Computed values

When Tl2PbHfS4 (space group C2/c) is calculated with r2SCAN+rVV10, the rms displacement at 298 K (Hf, a) is 0.104 Å, the rms displacement at 298 K (Hf, b) is 0.089 Å, the rms displacement at 298 K (Hf, c) is 0.093 Å, the rms displacement at 298 K (S, a) is 0.110 Å, the rms displacement at 298 K (S, b) is 0.103 Å and the rms displacement at 298 K (S, c) is 0.109 Å.
When kesterite copper zinc silicon selenide is calculated with r2SCAN meta-GGA, the rms displacement at 298 K (Se, c) is 0.095 Å and the rms displacement at 298 K (Se, perpendicular to c) is 0.094 Å.
When In4Se3S2 (space group C2/m) is calculated with r2SCAN+rVV10, the rms displacement at 298 K (In, a) is 0.111 Å, the rms displacement at 298 K (In, b) is 0.097 Å, the rms displacement at 298 K (In, c) is 0.110 Å, the rms displacement at 298 K (Se, a) is 0.101 Å, the rms displacement at 298 K (Se, b) is 0.093 Å and the rms displacement at 298 K (Se, c) is 0.101 Å.
We ran r2SCAN meta-GGA on manganese aluminum germanide (MnAlGe) (space group #62) and found that its rms displacement at 298 K (Mn, a) is 0.080 Å, its rms displacement at 298 K (Mn, b) is 0.078 Å, its rms displacement at 298 K (Mn, c) is 0.076 Å, its rms displacement at 298 K (Al, a) is 0.093 Å, its rms displacement at 298 K (Al, b) is 0.091 Å and its rms displacement at 298 K (Al, c) is 0.083 Å.
We ran r2SCAN meta-GGA on Sc$_{3}$As$_{2}$S (space group #71) and found that its rms displacement at 298 K (Sc, a) is 0.081 Å, its rms displacement at 298 K (Sc, b) is 0.081 Å, its rms displacement at 298 K (Sc, c) is 0.080 Å, its rms displacement at 298 K (As, a) is 0.071 Å, its rms displacement at 298 K (As, b) is 0.070 Å and its rms displacement at 298 K (As, c) is 0.071 Å.
When Ca$_{6}$Se$_{5}$S (space group #12) is calculated with r2SCAN+rVV10, the rms displacement at 298 K (S, a) is 0.091 Å, the rms displacement at 298 K (S, b) is 0.091 Å and the rms displacement at 298 K (S, c) is 0.091 Å.
When WRu3 (space group P63/mmc) is calculated with r2SCAN meta-GGA, the rms displacement at 298 K (W, c) is 0.063 Å, the rms displacement at 298 K (W, perpendicular to c) is 0.055 Å, the rms displacement at 298 K (Ru, c) is 0.056 Å and the rms displacement at 298 K (Ru, perpendicular to c) is 0.051 Å.
When calcium metatantalate (CaTa$_{2}$O$_{6}$) (space group #136) is calculated with r2SCAN meta-GGA, the rms displacement at 298 K (Ca, c) is 0.064 Å, the rms displacement at 298 K (Ca, perpendicular to c) is 0.094 Å, the rms displacement at 298 K (Ta, c) is 0.056 Å, the rms displacement at 298 K (Ta, perpendicular to c) is 0.077 Å, the rms displacement at 298 K (O, c) is 0.076 Å and the rms displacement at 298 K (O, perpendicular to c) is 0.087 Å.
We ran r2SCAN+rVV10 on Ba$_{2}$SrCaSe$_{4}$ (space group #10) and found that its rms displacement at 298 K (Ba, a) is 0.099 Å, its rms displacement at 298 K (Ba, b) is 0.097 Å, its rms displacement at 298 K (Ba, c) is 0.101 Å, its rms displacement at 298 K (Sr, a) is 0.100 Å, its rms displacement at 298 K (Sr, b) is 0.096 Å and its rms displacement at 298 K (Sr, c) is 0.096 Å.
When Ag$_{2}$GaAlO$_{4}$ (space group #82) is calculated with r2SCAN meta-GGA, the rms displacement at 298 K (O, c) is 0.114 Å and the rms displacement at 298 K (O, perpendicular to c) is 0.101 Å.
We ran r2SCAN+rVV10 on Ba$_{2}$MgAs$_{2}$ (space group #36) and found that its rms displacement at 298 K (As, a) is 0.093 Å, its rms displacement at 298 K (As, b) is 0.104 Å and its rms displacement at 298 K (As, c) is 0.106 Å.
We ran r2SCAN+U on GdMnO3 (space group Pnma) and found that its rms displacement at 298 K (Gd, a) is 0.065 Å, its rms displacement at 298 K (Gd, b) is 0.069 Å, its rms displacement at 298 K (Gd, c) is 0.070 Å, its rms displacement at 298 K (Mn, a) is 0.071 Å, its rms displacement at 298 K (Mn, b) is 0.059 Å and its rms displacement at 298 K (Mn, c) is 0.061 Å.
We ran r2SCAN meta-GGA on NaZnP (space group #129) and found that its rms displacement at 298 K (Na, c) is 0.122 Å, its rms displacement at 298 K (Na, perpendicular to c) is 0.136 Å, its rms displacement at 298 K (Zn, c) is 0.111 Å, its rms displacement at 298 K (Zn, perpendicular to c) is 0.100 Å, its rms displacement at 298 K (P, c) is 0.093 Å and its rms displacement at 298 K (P, perpendicular to c) is 0.093 Å.
When calcium pyroantimonate (Ca$_{2}$Sb$_{2}$O$_{7}$) (space group #74) is calculated with r2SCAN meta-GGA, the rms displacement at 298 K (O, a) is 0.077 Å, the rms displacement at 298 K (O, b) is 0.091 Å and the rms displacement at 298 K (O, c) is 0.081 Å.
We ran r2SCAN+U on Ba3Mn2O8 (space group R-3m) and found that its rms displacement at 298 K (Ba, c) is 0.083 Å, its rms displacement at 298 K (Ba, perpendicular to c) is 0.111 Å, its rms displacement at 298 K (Mn, c) is 0.078 Å, its rms displacement at 298 K (Mn, perpendicular to c) is 0.080 Å, its rms displacement at 298 K (O, c) is 0.107 Å and its rms displacement at 298 K (O, perpendicular to c) is 0.130 Å.
When magnesium metaborate (MgB$_{2}$O$_{4}$) (space group #15) is calculated with r2SCAN meta-GGA, the rms displacement at 298 K (O, a) is 0.064 Å, the rms displacement at 298 K (O, b) is 0.064 Å and the rms displacement at 298 K (O, c) is 0.059 Å.
When Ba2GaBiO (space group P21/m) is calculated with r2SCAN+rVV10, the rms displacement at 298 K (Bi, a) is 0.104 Å, the rms displacement at 298 K (Bi, b) is 0.106 Å, the rms displacement at 298 K (Bi, c) is 0.115 Å, the rms displacement at 298 K (O, a) is 0.112 Å, the rms displacement at 298 K (O, b) is 0.113 Å and the rms displacement at 298 K (O, c) is 0.126 Å.
We ran r2SCAN meta-GGA on BiCu$_{3}$Se$_{4}$ (space group #31) and found that its rms displacement at 298 K (Se, a) is 0.142 Å, its rms displacement at 298 K (Se, b) is 0.138 Å and its rms displacement at 298 K (Se, c) is 0.135 Å.
When BaMnGe (space group P4/nmm) is calculated with r2SCAN meta-GGA, the rms displacement at 298 K (Ba, c) is 0.113 Å, the rms displacement at 298 K (Ba, perpendicular to c) is 0.102 Å, the rms displacement at 298 K (Mn, c) is 0.104 Å, the rms displacement at 298 K (Mn, perpendicular to c) is 0.103 Å, the rms displacement at 298 K (Ge, c) is 0.115 Å and the rms displacement at 298 K (Ge, perpendicular to c) is 0.091 Å.
When KCr$_{3}$(SO$_{4}$)$_{2}$(OH)$_{6}$ (space group #166) is calculated with r2SCAN+U, the rms displacement at 298 K (S, c) is 0.066 Å, the rms displacement at 298 K (S, perpendicular to c) is 0.077 Å, the rms displacement at 298 K (O, c) is 0.094 Å and the rms displacement at 298 K (O, perpendicular to c) is 0.095 Å.
We ran r2SCAN meta-GGA on tricalcium uranate (Ca$_{3}$UO$_{6}$) (space group #148) and found that its rms displacement at 298 K (Ca, c) is 0.082 Å, its rms displacement at 298 K (Ca, perpendicular to c) is 0.077 Å, its rms displacement at 298 K (U, c) is 0.064 Å, its rms displacement at 298 K (U, perpendicular to c) is 0.061 Å, its rms displacement at 298 K (O, c) is 0.093 Å and its rms displacement at 298 K (O, perpendicular to c) is 0.087 Å.
We ran r2SCAN meta-GGA on Y5Nb2O12 (space group C2/m) and found that its rms displacement at 298 K (O, a) is 0.080 Å, its rms displacement at 298 K (O, b) is 0.075 Å and its rms displacement at 298 K (O, c) is 0.080 Å.
We ran r2SCAN meta-GGA on Mg3In (space group P63/mmc) and found that its rms displacement at 298 K (Mg, c) is 0.128 Å, its rms displacement at 298 K (Mg, perpendicular to c) is 0.121 Å, its rms displacement at 298 K (In, c) is 0.120 Å and its rms displacement at 298 K (In, perpendicular to c) is 0.112 Å.
We ran r2SCAN+rVV10 on MgZnTe2 (space group Pmn21) and found that its rms displacement at 298 K (Te, a) is 0.125 Å, its rms displacement at 298 K (Te, b) is 0.125 Å and its rms displacement at 298 K (Te, c) is 0.122 Å.